| formula | space group | method | remark | result |
|---|---|---|---|---|
| Ta3Al5 | Cmmm | r2SCAN meta-GGA | metallic, and in good metals electrons carry most of the heat | electronic heat conductivity λe at room temperature by the Wiedemann–Franz–Lorenz law 35 W/m·K; bulk modulus divided by modulus of rigidity 1.91; longitudinal sound velocity 5.45 km s⁻¹; sound velocity vT (shear mode) 3.03 km s⁻¹; average speed of sound 3.37 km s⁻¹; Debye temperature 397 K; theoretical minimum κL 1.0 W/m·K |
| Mg3Rh3In | R-3m | r2SCAN meta-GGA | metallic, and in good metals electrons carry most of the heat | electronic heat conductivity λe at room temperature by the Wiedemann–Franz–Lorenz law 72 W/m·K; bulk modulus divided by modulus of rigidity 1.83; longitudinal sound velocity 5.35 km s⁻¹; sound velocity vT (shear mode) 3.01 km s⁻¹; average speed of sound 3.35 km s⁻¹; Debye temperature 386 K; theoretical minimum κL 0.95 W/m·K |
| TiMo5Ge2 | P-4m2 | r2SCAN meta-GGA | metallic, and in good metals electrons carry most of the heat | electronic heat conductivity λe at room temperature by the Wiedemann–Franz–Lorenz law 27 W/m·K; bulk modulus divided by modulus of rigidity 1.84; longitudinal sound velocity 6.58 km s⁻¹; sound velocity vT (shear mode) 3.69 km s⁻¹; average speed of sound 4.11 km s⁻¹; Debye temperature 496 K; theoretical minimum κL 1.3 W/m·K |
| Mg3PtAl3Ge2 | P-62m | r2SCAN meta-GGA | metallic, and in good metals electrons carry most of the heat | electronic heat conductivity λe at room temperature by the Wiedemann–Franz–Lorenz law 57 W/m·K; bulk modulus divided by modulus of rigidity 1.81; longitudinal sound velocity 5.45 km s⁻¹; sound velocity vT (shear mode) 3.07 km s⁻¹; average speed of sound 3.42 km s⁻¹; Debye temperature 392 K; theoretical minimum κL 0.96 W/m·K |
| ZrSn2 | Fddd | r2SCAN meta-GGA | metallic, and in good metals electrons carry most of the heat | electronic heat conductivity λe at room temperature by the Wiedemann–Franz–Lorenz law 47 W/m·K; bulk modulus divided by modulus of rigidity 1.57; longitudinal sound velocity 4.69 km s⁻¹; sound velocity vT (shear mode) 2.76 km s⁻¹; average speed of sound 3.06 km s⁻¹; Debye temperature 321 K; theoretical minimum κL 0.71 W/m·K |
| MgTaRuRh | F-43m | r2SCAN meta-GGA | metallic, and in good metals electrons carry most of the heat | electronic heat conductivity λe at room temperature by the Wiedemann–Franz–Lorenz law 50 W/m·K; bulk modulus divided by modulus of rigidity 1.90; longitudinal sound velocity 5.68 km s⁻¹; sound velocity vT (shear mode) 3.16 km s⁻¹; average speed of sound 3.52 km s⁻¹; Debye temperature 424 K; theoretical minimum κL 1.1 W/m·K |
| IrSb | P6_3/mmc | r2SCAN meta-GGA | metallic, and in good metals electrons carry most of the heat | electronic heat conductivity λe at room temperature by the Wiedemann–Franz–Lorenz law 32 W/m·K; bulk modulus divided by modulus of rigidity 2.67; longitudinal sound velocity 4.48 km s⁻¹; sound velocity vT (shear mode) 2.24 km s⁻¹; average speed of sound 2.51 km s⁻¹; Debye temperature 278 K; theoretical minimum κL 0.69 W/m·K |
| Ti2MoZn | Fm-3m | r2SCAN meta-GGA | metallic, and in good metals electrons carry most of the heat | electronic heat conductivity λe at room temperature by the Wiedemann–Franz–Lorenz law 20 W/m·K; bulk modulus divided by modulus of rigidity 3.14; longitudinal sound velocity 5.67 km s⁻¹; sound velocity vT (shear mode) 2.68 km s⁻¹; average speed of sound 3.01 km s⁻¹; Debye temperature 360 K; theoretical minimum κL 0.99 W/m·K |
| Ti4AlGeC2 | P-6m2 | r2SCAN meta-GGA | metallic, and in good metals electrons carry most of the heat | electronic heat conductivity λe at room temperature by the Wiedemann–Franz–Lorenz law 41 W/m·K; bulk modulus divided by modulus of rigidity 1.29; longitudinal sound velocity 8.12 km s⁻¹; sound velocity vT (shear mode) 5.02 km s⁻¹; average speed of sound 5.54 km s⁻¹; Debye temperature 691 K; theoretical minimum κL 1.8 W/m·K |
| Sc2Ru3In | Cmmm | r2SCAN meta-GGA | metallic, and in good metals electrons carry most of the heat | electronic heat conductivity λe at room temperature by the Wiedemann–Franz–Lorenz law 41 W/m·K; bulk modulus divided by modulus of rigidity 2.34; longitudinal sound velocity 5.44 km s⁻¹; sound velocity vT (shear mode) 2.84 km s⁻¹; average speed of sound 3.17 km s⁻¹; Debye temperature 373 K; theoretical minimum κL 0.96 W/m·K |
| Y3Mg3IrCuAl | P-6 | r2SCAN meta-GGA | metallic, and in good metals electrons carry most of the heat | PBEsol+SOC carrier thermal conductivity LσT at room temperature 11 W/m·K; bulk modulus divided by modulus of rigidity 2.22; longitudinal sound velocity 4.51 km s⁻¹; sound velocity vT (shear mode) 2.39 km s⁻¹; average speed of sound 2.67 km s⁻¹; Debye temperature 284 K; theoretical minimum κL 0.66 W/m·K |
| HfTiCuAu | P4mm | r2SCAN meta-GGA | metallic, and in good metals electrons carry most of the heat | electronic heat conductivity λe at room temperature by the Wiedemann–Franz–Lorenz law 38 W/m·K; bulk modulus divided by modulus of rigidity 2.24; longitudinal sound velocity 4.41 km s⁻¹; sound velocity vT (shear mode) 2.33 km s⁻¹; average speed of sound 2.61 km s⁻¹; Debye temperature 304 K; theoretical minimum κL 0.77 W/m·K |
| YAlC | Cmcm | r2SCAN+rVV10 | metallic, and in good metals electrons carry most of the heat | electronic thermal conductivity at room temperature from the Wiedemann–Franz law (r2SCAN) 33 W/m·K; bulk modulus divided by modulus of rigidity 1.42; longitudinal sound velocity 6.97 km s⁻¹; sound velocity vT (shear mode) 4.20 km s⁻¹; average speed of sound 4.65 km s⁻¹; Debye temperature 546 K; theoretical minimum κL 1.3 W/m·K |
| TaCo2Al5 | I4/mmm | r2SCAN meta-GGA | metallic, and in good metals electrons carry most of the heat | electronic heat conductivity λe at room temperature by the Wiedemann–Franz–Lorenz law 44 W/m·K; bulk modulus divided by modulus of rigidity 1.38; longitudinal sound velocity 6.90 km s⁻¹; sound velocity vT (shear mode) 4.19 km s⁻¹; average speed of sound 4.63 km s⁻¹; Debye temperature 579 K; theoretical minimum κL 1.5 W/m·K |
| SrRhZn | P4/nmm | r2SCAN meta-GGA | metallic, and in good metals electrons carry most of the heat | electronic heat conductivity λe at room temperature by the Wiedemann–Franz–Lorenz law 42 W/m·K; bulk modulus divided by modulus of rigidity 1.62; longitudinal sound velocity 3.40 km s⁻¹; sound velocity vT (shear mode) 1.98 km s⁻¹; average speed of sound 2.19 km s⁻¹; Debye temperature 228 K; theoretical minimum κL 0.50 W/m·K |
| ThGeSe | I4/mmm | r2SCAN meta-GGA | metallic, and in good metals electrons carry most of the heat | PBEsol+SOC carrier thermal conductivity LσT at room temperature 21 W/m·K; bulk modulus divided by modulus of rigidity 1.67; longitudinal sound velocity 4.40 km s⁻¹; sound velocity vT (shear mode) 2.54 km s⁻¹; average speed of sound 2.82 km s⁻¹; Debye temperature 290 K; theoretical minimum κL 0.63 W/m·K |
| YCuIn3 | I4mm | r2SCAN meta-GGA | metallic, and in good metals electrons carry most of the heat | electronic heat conductivity λe at room temperature by the Wiedemann–Franz–Lorenz law 39 W/m·K; bulk modulus divided by modulus of rigidity 2.02; longitudinal sound velocity 4.09 km s⁻¹; sound velocity vT (shear mode) 2.24 km s⁻¹; average speed of sound 2.49 km s⁻¹; Debye temperature 263 K; theoretical minimum κL 0.60 W/m·K |
| full-Heusler Rh2MnSn | - | r2SCAN meta-GGA | metallic, and in good metals electrons carry most of the heat | κe at room temperature (Wiedemann–Franz, PBEsol) 52 W/m·K; bulk modulus divided by modulus of rigidity 2.70; longitudinal sound velocity 5.21 km s⁻¹; sound velocity vT (shear mode) 2.59 km s⁻¹; average speed of sound 2.91 km s⁻¹; Debye temperature 349 K; theoretical minimum κL 0.94 W/m·K |
| TaMo2 | Cmcm | r2SCAN meta-GGA | metallic, and in good metals electrons carry most of the heat | electronic heat conductivity λe at room temperature by the Wiedemann–Franz–Lorenz law 130 W/m·K; bulk modulus divided by modulus of rigidity 2.23; longitudinal sound velocity 5.64 km s⁻¹; sound velocity vT (shear mode) 2.99 km s⁻¹; average speed of sound 3.34 km s⁻¹; Debye temperature 392 K; theoretical minimum κL 1.0 W/m·K |
| CsCl-type IrGa | - | r2SCAN meta-GGA | metallic, and in good metals electrons carry most of the heat | PBEsol+SOC carrier thermal conductivity LσT at room temperature 59 W/m·K; bulk modulus divided by modulus of rigidity 3.56; longitudinal sound velocity 4.64 km s⁻¹; sound velocity vT (shear mode) 2.10 km s⁻¹; average speed of sound 2.37 km s⁻¹; Debye temperature 293 K; theoretical minimum κL 0.85 W/m·K |
| LaPdCuGe2 | I-4m2 | r2SCAN meta-GGA | metallic, and in good metals electrons carry most of the heat | electronic heat conductivity λe at room temperature by the Wiedemann–Franz–Lorenz law 46 W/m·K; bulk modulus divided by modulus of rigidity 2.19; longitudinal sound velocity 4.66 km s⁻¹; sound velocity vT (shear mode) 2.48 km s⁻¹; average speed of sound 2.78 km s⁻¹; Debye temperature 311 K; theoretical minimum κL 0.76 W/m·K |
| NiAlP | F-43m | r2SCAN meta-GGA | metallic, and in good metals electrons carry most of the heat | electronic heat conductivity λe at room temperature by the Wiedemann–Franz–Lorenz law 28 W/m·K; bulk modulus divided by modulus of rigidity 2.84; longitudinal sound velocity 6.74 km s⁻¹; sound velocity vT (shear mode) 3.30 km s⁻¹; average speed of sound 3.70 km s⁻¹; Debye temperature 465 K; theoretical minimum κL 1.3 W/m·K |
| Ti4GaSiC2 | P-6m2 | r2SCAN meta-GGA | metallic, and in good metals electrons carry most of the heat | electronic heat conductivity λe at room temperature by the Wiedemann–Franz–Lorenz law 36 W/m·K; bulk modulus divided by modulus of rigidity 1.30; longitudinal sound velocity 8.18 km s⁻¹; sound velocity vT (shear mode) 5.04 km s⁻¹; average speed of sound 5.56 km s⁻¹; Debye temperature 700 K; theoretical minimum κL 1.8 W/m·K |
| YNiZn4 | P-6m2 | r2SCAN meta-GGA | metallic, and in good metals electrons carry most of the heat | electronic heat conductivity λe at room temperature by the Wiedemann–Franz–Lorenz law 27 W/m·K; bulk modulus divided by modulus of rigidity 1.99; longitudinal sound velocity 4.93 km s⁻¹; sound velocity vT (shear mode) 2.71 km s⁻¹; average speed of sound 3.02 km s⁻¹; Debye temperature 358 K; theoretical minimum κL 0.92 W/m·K |
| MgHfZrPd | P4mm | r2SCAN meta-GGA | metallic, and in good metals electrons carry most of the heat | electronic heat conductivity λe at room temperature by the Wiedemann–Franz–Lorenz law 40 W/m·K; bulk modulus divided by modulus of rigidity 2.01; longitudinal sound velocity 4.32 km s⁻¹; sound velocity vT (shear mode) 2.36 km s⁻¹; average speed of sound 2.63 km s⁻¹; Debye temperature 289 K; theoretical minimum κL 0.68 W/m·K |
| ZrPd6In | P4/mmm | r2SCAN meta-GGA | metallic, and in good metals electrons carry most of the heat | electronic heat conductivity λe at room temperature by the Wiedemann–Franz–Lorenz law 89 W/m·K; bulk modulus divided by modulus of rigidity 2.39; longitudinal sound velocity 4.93 km s⁻¹; sound velocity vT (shear mode) 2.55 km s⁻¹; average speed of sound 2.86 km s⁻¹; Debye temperature 338 K; theoretical minimum κL 0.88 W/m·K |
| Ag3Au3Al2 | P-62m | r2SCAN meta-GGA | metallic, and in good metals electrons carry most of the heat | electronic heat conductivity λe at room temperature by the Wiedemann–Franz–Lorenz law 64 W/m·K; bulk modulus divided by modulus of rigidity 3.19; longitudinal sound velocity 3.86 km s⁻¹; sound velocity vT (shear mode) 1.82 km s⁻¹; average speed of sound 2.04 km s⁻¹; Debye temperature 237 K; theoretical minimum κL 0.63 W/m·K |
| Zr3ON | R-3 | r2SCAN meta-GGA | metallic, and in good metals electrons carry most of the heat | electronic heat conductivity λe at room temperature by the Wiedemann–Franz–Lorenz law 8.9 W/m·K; bulk modulus divided by modulus of rigidity 1.74; longitudinal sound velocity 7.00 km s⁻¹; sound velocity vT (shear mode) 3.99 km s⁻¹; average speed of sound 4.44 km s⁻¹; Debye temperature 543 K; theoretical minimum κL 1.4 W/m·K |
| PrCoGe3 | I4mm | r2SCAN meta-GGA | metallic, and in good metals electrons carry most of the heat | electronic heat conductivity λe at room temperature by the Wiedemann–Franz–Lorenz law 26 W/m·K; bulk modulus divided by modulus of rigidity 1.82; longitudinal sound velocity 4.90 km s⁻¹; sound velocity vT (shear mode) 2.76 km s⁻¹; average speed of sound 3.07 km s⁻¹; Debye temperature 346 K; theoretical minimum κL 0.83 W/m·K |
| ZrCu2P2 | P-3m1 | r2SCAN meta-GGA | metallic, and in good metals electrons carry most of the heat | electronic heat conductivity λe at room temperature by the Wiedemann–Franz–Lorenz law 33 W/m·K; bulk modulus divided by modulus of rigidity 2.05; longitudinal sound velocity 6.13 km s⁻¹; sound velocity vT (shear mode) 3.33 km s⁻¹; average speed of sound 3.72 km s⁻¹; Debye temperature 445 K; theoretical minimum κL 1.1 W/m·K |
| ZrNbC2 | R-3m | r2SCAN meta-GGA | metallic, and in good metals electrons carry most of the heat | electronic heat conductivity λe at room temperature by the Wiedemann–Franz–Lorenz law 32 W/m·K; bulk modulus divided by modulus of rigidity 1.37; longitudinal sound velocity 8.65 km s⁻¹; sound velocity vT (shear mode) 5.26 km s⁻¹; average speed of sound 5.81 km s⁻¹; Debye temperature 753 K; theoretical minimum κL 2.0 W/m·K |
| Zr3Cu | P4/mmm | r2SCAN meta-GGA | metallic, and in good metals electrons carry most of the heat | electronic heat conductivity λe at room temperature by the Wiedemann–Franz–Lorenz law 16 W/m·K; bulk modulus divided by modulus of rigidity 2.44; longitudinal sound velocity 4.88 km s⁻¹; sound velocity vT (shear mode) 2.51 km s⁻¹; average speed of sound 2.81 km s⁻¹; Debye temperature 307 K; theoretical minimum κL 0.74 W/m·K |